Simulation summary

formula  space group  method  surface energy [J/m2]
CaLa$_{3}$Rh$_{8}$ (0001) surface  R3m  r²SCAN  1.54